Simulation summary

formula  space group  system  functional  CBM depth below vacuum [eV]
Fr<sub>2</sub>NaAsBr<sub>6</sub>(1 1 0) slab  Fm-3m  11.7 Å film  DFT (PBEsol)  3.72